Computed values

At the r2SCAN level, Ca2TaIr4Ga3 in P-4m2 shows a gallium 4p occupation number per atom of 2.4 and a barycentre of the filled part of the Ga 4p band referenced to the Fermi energy of -3.31 eV.
According to r2SCAN, ordered BaZn2In0.5Al1.5 in P-4m2, no. 115 has a mean Bader charge on barium atoms of 1.19 e, a mean Bader charge on zinc atoms of -0.74 e, a mean Bader charge on indium atoms of -0.25 e and a mean Bader charge on aluminum atoms of 0.28 e.
According to r2SCAN, GdScZn4 in P6/mmm, no. 191 has an interband imaginary permittivity ε″ at 0.5 eV of 33, an interband imaginary permittivity ε″ at 0.75 eV of 32, an interband imaginary permittivity ε″ at 1 eV of 35, an interband imaginary permittivity ε″ at 1.25 eV of 27, an interband imaginary permittivity ε″ at 1.5 eV of 22 and an interband imaginary permittivity ε″ at 2 eV of 12.
According to r2SCAN, SnP4O12 in C2/c, no. 15 has an oxygen 2p occupation number per atom of 5.0 and an occupied O 2p band center relative to the valence band maximum of -3.24 eV.
At the r2SCAN+rVV10 level, C8H16Ba2O14 in P-1, no. 2 shows a closest H–O contact distance of 0.98 Å, a closest H–C contact distance of 1.09 Å, a closest C–O contact distance of 1.25 Å and a closest Ba–O contact distance of 2.75 Å.
According to r2SCAN, YAu2Ga3 in C2/m has an elastic modulus c11 of 146 GPa, an elastic modulus c12 of 84.3 GPa, an elastic modulus c13 of 67.3 GPa, an elastic modulus c22 of 150 GPa, an elastic modulus c23 of 76.4 GPa and an elastic modulus c33 of 134 GPa.
According to r2SCAN, AgPdGaF6 in P42nm, no. 102 has a ΔE_hull of 54 meV atom⁻¹, a cohesive energy of 3.66 eV/atom and a density ρ of 5.34 g/cm^3.
At the r2SCAN level, Y4PdAl3 in P4/mmm, no. 123 shows an Y 4d projected DOS at the Fermi level (states/eV per Y atom) of 0.39, a Pd 4d projected DOS at the Fermi level (states/eV per Pd atom) of 0.15 and an Al 3p projected DOS at the Fermi level (states/eV per Al atom) of 0.20.
According to r2SCAN, AuNbS2 in P-6m2 has a resistivity–mean free path product along the worst axis of 273 ×10⁻¹⁶ Ω m².
According to r2SCAN, Ta2NiPd9 in P4/mmm has a mean Bader charge on tantalum atoms of 1.63 e, a mean Bader charge on nickel atoms of 0.33 e and a mean Bader charge on palladium atoms of -0.40 e.
At the r2SCAN level, Mn2ZnGa in I4/mmm shows a manganese 3d occupation number per atom of 5.8, a barycentre of the filled part of the Mn 3d band referenced to the Fermi energy of -2.72 eV, a zinc 3d occupation number per atom of 9.9, a barycentre of the filled part of the Zn 3d band referenced to the Fermi energy of -7.68 eV, a gallium 4s occupation number per atom of 1.4 and a barycentre of the filled part of the Ga 4s band referenced to the Fermi energy of -7.35 eV.
According to r2SCAN with spin–orbit coupling, C4H14N2O7S2Zn in P-1 has an E_g (r2SCAN+SOC) of 5.17 eV.
At the r2SCAN+rVV10 level, Ca(H2SO4)2(HSO4)2 in P-1, no. 2 shows a bulk modulus of 19 GPa.
At the r2SCAN level, YNbRh2Sb2 in Pmn21, no. 31 shows a K/μ of 2.13, a speed of longitudinal sound waves of 5.05 km/s, a transverse acoustic velocity of 2.71 km/s, an average acoustic velocity of 3.03 km/s, a Debye temperature of 326 K and a minimum lattice thermal conductivity of 0.76 W/(m·K).
According to HSE06, RbCr3S5 in C2/m, no. 12 has a computed E_g^dir of 2.39 eV.
According to r2SCAN+U, Zn2V3O8 in P1 has an elastic modulus c11 of 271 GPa, an elastic modulus c12 of 95.0 GPa, an elastic modulus c13 of 110 GPa, an elastic modulus c22 of 192 GPa, an elastic modulus c23 of 134 GPa and an elastic modulus c33 of 225 GPa.
At the r2SCAN level, C36H38 in P-1, no. 2 shows a r2SCAN gap without SOC of 2.75 eV.
According to r2SCAN, Y12Ni5Al in Immm, no. 71 (remark: metallic, and in good metals electrons carry most of the heat) has a K/μ of 2.22, a speed of longitudinal sound waves of 4.23 km/s, a transverse acoustic velocity of 2.25 km/s, an average acoustic velocity of 2.51 km/s, a Debye temperature of 257 K and a minimum lattice thermal conductivity of 0.57 W/(m·K).
According to r2SCAN+rVV10, SrAgPb2Cl8 in P2/m, no. 10 has an Ag 4d projected DOS at the Fermi level (states/eV per Ag atom) of 0.72, a Sr 4d projected DOS at the Fermi level (states/eV per Sr atom) of 0.012, a Pb 6s projected DOS at the Fermi level (states/eV per Pb atom) of 0.14, a Pb 6p projected DOS at the Fermi level (states/eV per Pb atom) of 0.028 and a Cl 3p projected DOS at the Fermi level (states/eV per Cl atom) of 0.22.
According to r2SCAN, Pd2BiAs in R-3m, no. 166 has an average Bader volume per Pd atom of 18.2 Å3, an average Bader volume per Bi atom of 25.6 Å3 and an average Bader volume per As atom of 17.5 Å3.
According to r2SCAN+rVV10 shifted to the HSE06 gap, C38H30Cl2O2P2Ru in P-1, no. 2 has a n at 589 nm along the indicatrix axis 33° from the crystallographic c axis of 1.82, a refractive index at 589 nm in a direction 48° from the b axis of 1.86 and an index of refraction at 40° to the a-axis for a wavelength of 589 nm of 1.97.
At the r2SCAN+rVV10 level, C6H14CuN2O5 in C2/c shows a carbon 2p occupation number per atom of 2.6, an occupied C 2p band center relative to the valence band maximum of -5.75 eV, an oxygen 2p occupation number per atom of 4.8 and an occupied O 2p band center relative to the valence band maximum of -4.26 eV.
At the r2SCAN level, Ti4AgGaC2 in P63/mmc, no. 194 shows a ΔH_f of -0.69 eV/atom.
At the r2SCAN level, Ba2PdPt4In3 in P-4m2, no. 115 shows a resistivity–mean free path product along the worst axis of 45.0 ×10⁻¹⁶ Ω m².